Simulation summary

TlIn₂PaBr₈ [P2/m] was studied in HSE06 hybrid DFT, where its calculated minimum vertical gap between the valence and conduction bands equals 1.49 eV, its calculated band gap with SOC equals 1.28 eV and its calculated Eg^dir (with SOC) equals 1.30 eV.